Calculated properties

Formula	Space group	System	Functional	Remark	Result
CuAl2	#140	Sb replacing Al (Sb_Al)	RPBE	not checked against measurements	formation energy above that of the most favorable Sb site, at the Cu-rich extreme where the formation energy of a native defect falls to zero 0.00 eV; formation energy above that of the most favorable Sb site, at the Al-rich extreme where the formation energy of a native defect falls to zero 0.00 eV; formation energy relative to the most stable Sb site, at the midpoint of the chemical potential range 0.00 eV
Ir(acac)3 on Ir(111) precovered with 11.2 × 10¹⁴ Al atoms/cm²	-	1.61 nm² cell, acac: acetylacetonate	r2SCAN+rVV10//rev-vdW-DF2	the same calculation in rev-vdW-DF2 missed its lab check on clean surfaces; the search may have missed a lower arrangement of the layer	surface binding energy of the adsorbate, Eb (negative if bound) -0.70 eV
Ga dangling bond (backed by three As) with added H near the interface of HfO2 on GaAs(110)	-	0.9 Å below interface 1 on the GaAs side, top HfO2/GaAs(110) interface	r2SCAN meta-GGA	one site in one model; shallow levels aren't counted; a lower structure may be missing	sole stable charge state within the GaAs band gap 0.00 e
monoclinic ZrO2	#14	S replacing O (S_O), O site in a shell of 3 Zr, mean radius 2.09 Å, charge states +4 and +3 with net moments of 0 μB and 1 μB respectively	HSE06 + one-dimensional multiphonon theory	it has rearranged away from the named sites; one charge is never the lowest (negative U); one vibration describes it poorly; other routes probably dominate; depends on where the coupling is taken; such values missed their lab check badly, and real capture can be far faster	direct multiphonon-emission cross section for conduction-band electron capture at 300 K, q = +4 1.8e-17 cm²; direct multiphonon-emission cross section for conduction-band electron capture at 150 K, q = +4 2.3e-17 cm²; direct multiphonon-emission cross section for conduction-band electron capture at 450 K, q = +4 2.9e-17 cm²; nonradiative electron capture coefficient at 300 K, direct multiphonon emission, for a center initially in charge state +4 1.2e-10 cm³/s; activation energy of the electron capture cross-section near 300 K, charge state +4 0.01 eV
Si2N2O	#36	H at an interstitial site (H_i), charge +1, atom: O with 2 Si at 1.61 to 1.66 Å, 3.6 Å from the defect	r2SCAN ΔSCF	such values missed their lab check	EB(O 1s) − EB(O 1s, perfect crystal) 1.04 eV; initial-state component of the oxygen 1s XPS chemical shift, referenced to the defect-free host 1.06 eV; final-state contribution to the O 1s core-level shift relative to the perfect crystal -0.02 eV
beta-Si3N4	P63/m	interstitial Ti, charge +2, spin 1, about S6 symmetry	r2SCAN on HSE06 geometries	-	total nitrogen spin population 0.15 electrons; total silicon spin population 0.10 electrons; total titanium spin population 1.75 electrons
HfO2(001) (monoclinic, hydroxylated, bridging OH at 7.6 nm⁻²)	-	Hf atom (in C6H17HfN2O; bonded to 2 N and O, and to 3 O of the surface) of the adsorbed product of the step O-Hf(NEtMe)3* + H2O → O-Hf(NEtMe)2(OH)* + HNEtMe (earlier: Hf(NEtMe)4 binds at O-H and loses NEtMe as HNEtMe), surface coverage 0.95 nm⁻²	r2SCAN ΔSCF on r2SCAN+rVV10 geometries	not checked against measurements; the product may have lower forms; less sure for a transition metal in a compound	Hf 4f7/2 core-level shift with respect to Hf bound to 4 N in gas-phase TEMAH 0.69 eV; initial-state part of the Hf 4f7/2 shift (relative to Hf bonded to 4 N in gaseous Hf(NEtMe)4) 1.41 eV; final-state (screening) part of the Hf 4f7/2 shift (relative to Hf bonded to 4 N in gaseous Hf(NEtMe)4) -0.72 eV
gaseous MoFCl⁺	-	quartet, cation of: chlorofluoromolybdenum	PBE0-D3(BJ)//ωB97X-D3(BJ)	the doublet is spin-contaminated, so the true gap may differ much	relative electronic energy of the doublet state (quartet = 0) 0.54 eV
amorphous phase of In-Ga-Zn-O with 1:3:2 cation stoichiometry	-	In atom (with a share of the trapped electrons; neighbours O at 2.07, 2.17 and 2.24 Å; nearest metal In at 2.91 Å; 1.82 Å from the defect) at an O vacancy (charge 0; the missing O was bonded to 2 In, 1 Ga and 1 Zn; nearest metals In at 1.8 Å, In at 1.9 Å, Ga at 2.2 Å, Zn at 2.5 Å and Ga at 3.6 Å)	HSE06 on r2SCAN geometries	such values missed their lab check, which had only other elements; a learned potential made the glass; the sign means little, as η is near 1	¹¹⁵In quadrupole coupling C_Q (eQV_zz/h) 298 MHz; asymmetry parameter of the nuclear quadrupole interaction 0.96
amorphous phase of In-Ga-Zn-O with 4:1:1 cation stoichiometry	-	O atom (of those within 4 Å) whose 1s level changes most at an O vacancy (charge +2)	LAK on r2SCAN geometries	such values missed their lab check; a learned potential made the glass; some sites include a lasting rearrangement of the glass	mean magnitude of the ¹⁷O quadrupolar coupling constant C_Q over 16 sites 3.84 MHz; ¹⁷O NMR quadrupolar coupling magnitude abs(C_Q), lowest of 16 sites 1.82 MHz; maximum absolute nuclear quadrupole coupling constant C_Q of oxygen-17 among 16 sites 5.90 MHz; standard deviation (1σ) of the magnitude of the ¹⁷O quadrupolar coupling constant C_Q over 16 sites 1.19 MHz; absolute value of C_Q(¹⁷O), averaged over the 3 sites with 2 In + 1 Ga coordination 4.62 MHz; size of the quadrupole coupling C_Q of ¹⁷O (mean over the 3 sites where it's bonded to 2 In, 1 Ga and 1 Zn) 2.91 MHz
all-amorphous HfO2-on-SiO2 stack	-	Si atom (bonded to 4 O at 1.58 to 1.77 Å; 2.4 Å from the defect's centre; 5.3 Å into the amorphous SiO2 from the interface) at interstitial H (charge +1; 5.7 Å into the amorphous SiO2 from the interface) in a stack	PBEsol ΔSCF on HSE06 geometries	atoms' shifts narrowly missed their lab check; one small model of the interface; the frozen core made Si's shifts 12% too large in test molecules	Si 2p core-level shift relative to the same atom in the defect-free structure 1.57 eV; initial-state part of the defect-induced Si 2p BE shift (same atom, with vs. without the defect) 1.59 eV; final-state component of the Si 2p CLS vs. the same atom in the defect-free cell -0.02 eV
Zn substituting for Al at the Σ3 (112)[1-10] symmetric tilt grain boundary in NiAl with the CsCl structure	-	solute concentration at the boundary of 1 atom/0.80 nm²	GGA-PBEsol	not checked against measurements	solute segregation energy to the energetically preferred site from a substitutional site in bulk NiAl (negative if bound) -0.19 eV
aqueous Si(OH)2F-OSiH3 + F⁻ reaction (Si–O cleavage, SiO2 cluster model)	-	extra explicit waters: 3, etchant: 1 M, mechanism: associative	r2SCAN-D4/SMD//B3LYP-D4	this method missed its lab check	Gibbs free energy barrier at 25 °C (largest rise from the reactants or any preceding minimum) 48.8 kJ/mol; base-10 logarithm of the per-bond Eyring rate in s⁻¹ at 25 °C and an etchant concentration of 1 mol L⁻¹ 4.2
amorphous InGaO_x (In/Ga = 2/1)	-	In atom (bonded to 6 O at 2.08 to 2.35 Å) (the lower in coupling of 2 such), undefected host, quenched structure no. 2	r2SCAN with semicore states	such values missed their lab check, which had only other elements; a learned potential made the glass	¹¹⁵In quadrupole coupling C_Q (eQV_zz/h) 217 MHz
non-crystalline Al2O3 with 7.2 surface OH groups per square nanometer	-	pyridine adsorbed, 1.11 nm² supercell	optB88-vdW//r2SCAN+rVV10	not checked against measurements; includes a surface proton's move; one patch of a glass that a learned potential made; the slab has a lower form	non-dissociative adsorption energy (negative if bound) -1.48 eV
β-Ga2O3	-	Si replacing Ga complexed with a vacant Ga site (Si_Ga–Va_Ga), charge -1, spin 1/2, on the Ga site with 4 O at a mean 1.84 Å and the Ga site with 4 O at a mean 1.84 Å, about Cs symmetry, nucleus: Ga with 6 O at 1.91 to 2.12 Å, 2.01 Å from the atom with the most spin	PBEsol on HSE06 geometries	this charge is never the stable one; the isotropic part lacks core polarization	⁶⁹Ga isotropic hyperfine coupling -71.7 MHz; b(⁶⁹Ga) (axial hf term, A∥ = a + 2b) 0.33 MHz